Simulation summary

Within r²SCAN+rVV10, the band of the N-C stretch of CH3 bonded to N (mixed with the N-C stretch of CH2 bonded to C and N; C-C stretch of CH3 bonded to C; the 2nd highest in wavenumber of 3 such; 2 modes per cell) at the reacting site after the step O-H* + Hf(NEtMe)4 → O-Hf(NEtMe)3* + HNEtMe on a-SiO$_{2}$ (4.1 OH/nm²) (1.5 nm² per periodic cell) (remark: not checked against measurements; one small patch, and a learned potential made the glass; the product may have lower forms) is found to have an infrared intensity per cell for polarization perpendicular to the surface of 30 km/mol.